Simulation summary

rock-salt AlP (space group Fm-3m) was studied in hybrid DFT (HSE06), where its calculated bandgap energy equals 0.00 eV. Experimentally, AlP (F-43m) has a band gap of 2.42 eV (298 K).
tetragonal Mg2ScAu (space group No. 99) was studied in DFT-PBEsol, where its cell volume per atom equals 20.1 Å³/atom.